DFT results

compound	system	method	result
the second transition state in the aqueous cleavage of the Si-Si bond of SiH(OH)2-SiH3 (a cluster model of silicon) by HF with H3O⁺	3 further explicit waters, etchant at 1 mol/L, its parts already together, associative path; at this point: Si-Si breaks	B3LYP-D4/C-PCM	silicon–silicon separation along the bond to the leaving group 3.244 Å; imaginary frequency (absolute value) 127 1/cm
first TS, Si-Si cleavage of Si(SiH3)(OH)2-SiH3 (Si cluster) by F⁻, aq.	no further explicit waters, etchant at 1 mol/L, associative path; at this point: Si-F forms	B3LYP-D4/C-PCM	silicon–silicon separation along the bond to the leaving group 2.341 Å; imaginary frequency (absolute value) 138 1/cm; Si-F distance (forming bond) 2.345 Å; angle between the incoming and leaving groups at the reaction center 74 °
first intermediate in the aqueous cleavage of the Si-Si bond of SiHF-Si on an edge of a ten-atom cage cut from silicon and capped with H, as on a (100) face (a cluster model of silicon) by NH2O⁻	3 further explicit waters, etchant at 1 mol/L, associative path; at this point: adduct	B3LYP-D4/C-PCM	silicon–silicon separation along the bond to the leaving group 2.367 Å; interatomic distance between Si and O in the new bond 1.867 Å; ∠(new ligand–central atom–leaving group) 87 °
second transition state in the aqueous oxidation of the Si-Si bond of Si(SiH3)(OH)2-SiH3 (a cluster model of silicon) by HO2⁻	2 further explicit waters, etchant at 1 mol/L, multistep oxidation; at this point: Si-O forms, Si-Si breaks, O-O breaks and H transfer	B3LYP-D4/C-PCM	silicon–silicon separation along the bond to the leaving group 2.500 Å; imaginary frequency (absolute value) 262 1/cm